Calculated properties

HSE06 on r2SCAN+rVV10 geometries run on nonpolar orthorhombic Pbcn polymorph of Hf₀.₅Zr₀.₅O₂ at an Te cation fraction of 6.25%, stress-free, one quasi-random Hf15Zr15Te2O64 cell (remark: not checked against measurements) finished: total energy relative to the ferroelectric orthorhombic phase (Pca21) = 31.6 meV per formula unit
GGA-PBEsol run on P21/c monoclinic phase of HfO₂ with Sn dopants occupying 25% of cation sites, stress-free, one quasi-random Hf24Sn8O64 cell (remark: not checked against measurements) finished: total energy relative to the ferroelectric orthorhombic phase (Pca21) = -44.6 meV per formula unit
HSE06 on r2SCAN+rVV10 geometries run on Si-doped m-Hf₀.₅Zr₀.₅O₂ (space group P21/c), 3.12 cat.% Si, with uncompensated O vacancies at 1.56% of O sites, stress-free, one quasi-random Zr16Hf15SiO63 cell (remark: not checked against measurements) finished: total energy relative to the ferroelectric orthorhombic phase (Pca21) = -49.4 meV per formula unit
DFT-LDA run on Bi-doped antipolar orthorhombic Pbca HfO₂ with 12.5% Bi on the cation sites and 3.12% charge-compensating O vacancies on the O sites, stress-free, one quasi-random Hf28Bi4O62 cell (remark: not checked against measurements) finished: total energy relative to the ferroelectric orthorhombic phase (Pca21) = -3.0 meV per formula unit
DFT-LDA run on monoclinic (P21/c) ZrO2 with Ce on 9.38% of the cation sites, stress-free, one quasi-random Zr29Ce3O64 cell (remark: not checked against measurements) finished: total energy relative to the ferroelectric orthorhombic phase (Pca21) = -17.9 meV per formula unit
HSE06 on r2SCAN+rVV10 geometries run on ZrO₂ in the orthorhombic Pbcn structure with 12.5% Sc and 12.5% Nb substitution on the cation sublattice, stress-free, one quasi-random Zr24Sc4Nb4O64 cell (remark: not checked against measurements) finished: total energy relative to the ferroelectric orthorhombic phase (Pca21) = 4.3 meV per formula unit
GGA-PBEsol run on antipolar Pbca ZrO₂ co-doped with 6.25% La and 3.12% Ti on the cation sublattice and charge-compensated by 1.56% vacancies on the O sublattice, stress-free, one quasi-random Zr29La2TiO63 cell (remark: not checked against measurements) finished: total energy relative to the ferroelectric orthorhombic phase (Pca21) = -6.9 meV per formula unit
r²SCAN run on tetragonal (P42/nmc) Hf0.5Zr0.5O2 with Gd on 12.5% of the cation sites and Nb on 12.5% of the cation sites, stress-free, one quasi-random Hf12Zr12Gd4Nb4O64 cell (remark: the same calculation in r2SCAN+rVV10 missed its lab check) finished: total energy relative to the ferroelectric orthorhombic phase (Pca21) = -15.7 meV per formula unit
GGA-PBEsol run on Y-doped antipolar orthorhombic Pbca HfO₂ with 6.25% Y on the cation sites and 1.56% charge-compensating O vacancies on the O sites, stress-free, one quasi-random Hf30Y2O63 cell (remark: not checked against measurements) finished: total energy relative to the ferroelectric orthorhombic phase (Pca21) = -10.2 meV per formula unit
GGA-PBEsol run on monoclinic ZrO₂ (space group P21/c) in which yttrium substitutes for 12.5% of the cations, filling one by one consecutive cation layers normal to b of the polar phase, and 3.12% of the oxygen sites are left empty to compensate, stress-free, Zr28Y4O62 cell (remark: not checked against measurements; the polar phase is strongly distorted) finished: total energy relative to the ferroelectric orthorhombic phase (Pca21) = -18.7 meV per formula unit
HSE06 on r2SCAN+rVV10 geometries run on tetragonal (P42/nmc) phase of HfO₂ with cation-site Sc on 12.5% of cation sites and anion-site F on 6.25% of anion sites, stress-free, one quasi-random Hf28Sc4O60F4 cell (remark: the same calculation in r2SCAN+rVV10 missed its lab check; the tetragonal cell is distorted, and is tetragonal only on average) finished: total energy relative to the ferroelectric orthorhombic phase (Pca21) = 44.7 meV per formula unit
r²SCAN run on antipolar o-ZrO₂ (Pbca) doped with 3.12 cat.% Sc and with F on 1.56% of the anion sites, stress-free, one quasi-random Zr31ScO63F cell (remark: not checked against measurements) finished: total energy relative to the ferroelectric orthorhombic phase (Pca21) = -9.1 meV per formula unit
r2SCAN+rVV10 run on Hf₀.₅Zr₀.₅O₂ in the orthorhombic Pbcn structure with 12.5% Ga and 12.5% Nb substitution on the cation sublattice, stress-free, one quasi-random Hf12Zr12Ga4Nb4O64 cell (remark: not checked against measurements) finished: total energy relative to the ferroelectric orthorhombic phase (Pca21) = 22.6 meV per formula unit
r²SCAN run on O-deficient, Lu-doped monoclinic Hf₀.₅Zr₀.₅O₂ (P21/c), 18.8% of cation sites holding Lu and 4.69% of O sites empty for charge neutrality, stress-free, one quasi-random Hf13Zr13Lu6O61 cell (remark: not checked against measurements; the polar phase is strongly distorted; the monoclinic phase is strongly distorted) finished: total energy relative to the ferroelectric orthorhombic phase (Pca21) = -33.1 meV per formula unit
r²SCAN run on tetragonal (P42/nmc) ZrO2 with Mg on 9.38% of the cation sites and compensating vacancies on 4.69% of the O sites, stress-free, one quasi-random Zr29Mg3O61 cell (remark: the same calculation in r2SCAN+rVV10 missed its lab check; a more distorted form of the stress-free polar phase is lower) finished: total energy relative to the ferroelectric orthorhombic phase (Pca21) = -35.3 meV per formula unit
HSE06 on r2SCAN+rVV10 geometries run on antipolar orthorhombic (Pbca) HfO2 with Al on 6.25% of the cation sites and Ta on 6.25% of the cation sites, stress-free, one quasi-random Hf28Al2Ta2O64 cell (remark: not checked against measurements) finished: total energy relative to the ferroelectric orthorhombic phase (Pca21) = 9.4 meV per formula unit
GGA-PBEsol run on antipolar orthorhombic (Pbca) ZrO₂ co-doped with 3.12 cat.% La and 3.12 cat.% Ta, stress-free, one quasi-random Zr30LaTaO64 cell (remark: not checked against measurements) finished: total energy relative to the ferroelectric orthorhombic phase (Pca21) = -11.8 meV per formula unit
HSE06 on r2SCAN+rVV10 geometries run on HfO₂:Nb,N (P21/c monoclinic) with 3.12% cation-site Nb and 1.56% anion-site N, stress-free, one quasi-random Hf31NbO63N cell (remark: not checked against measurements) finished: total energy relative to the ferroelectric orthorhombic phase (Pca21) = -73.1 meV per formula unit
r²SCAN run on tetragonal (P42/nmc) HfO2 with Al on 3.12% of the cation sites and F on 1.56% of the anion sites, stress-free, one quasi-random Hf31AlO63F cell (remark: the same calculation in r2SCAN+rVV10 missed its lab check; the tetragonal cell is distorted, and is tetragonal only on average) finished: total energy relative to the ferroelectric orthorhombic phase (Pca21) = 52.8 meV per formula unit
GGA-PBEsol run on HfO₂ in the orthorhombic Pbcn structure with 6.25% La and 6.25% Ta substitution on the cation sublattice, stress-free, one quasi-random Hf28La2Ta2O64 cell (remark: not checked against measurements) finished: total energy relative to the ferroelectric orthorhombic phase (Pca21) = 47.8 meV per formula unit
DFT-LDA run on P21/c HfO₂ with 6.25% of the cations replaced by In and 6.25% by Nb, stress-free, one quasi-random Hf28In2Nb2O64 cell (remark: not checked against measurements) finished: total energy relative to the ferroelectric orthorhombic phase (Pca21) = -41.3 meV per formula unit
r²SCAN run on tetragonal (P42/nmc) phase of Hf₀.₅Zr₀.₅O₂ with cation-site Gd on 6.25% of cation sites and anion-site F on 3.12% of anion sites, stress-free, one quasi-random Hf15Zr15Gd2O62F2 cell (remark: the same calculation in r2SCAN+rVV10 missed its lab check; the tetragonal cell has distorted in this method) finished: total energy relative to the ferroelectric orthorhombic phase (Pca21) = 45.7 meV per formula unit
GGA-PBEsol run on antipolar orthorhombic (Pbca) ZrO₂ co-doped with 3.12 cat.% Ca and 3.12 cat.% Mo, stress-free, one quasi-random Zr30CaMoO64 cell (remark: not checked against measurements) finished: total energy relative to the ferroelectric orthorhombic phase (Pca21) = -11.8 meV per formula unit
r²SCAN run on P21/c HfO₂ with 12.5% of the cations replaced by Gd and 12.5% by Nb, stress-free, one quasi-random Hf24Gd4Nb4O64 cell (remark: not checked against measurements) finished: total energy relative to the ferroelectric orthorhombic phase (Pca21) = -32.6 meV per formula unit